Simulation summary

Sb2 Se2 Te1 [R3m, #160], two-dimensional crystal, 1 layer by PBE0@PBE → calculated E$_g$^dir 1.834 eV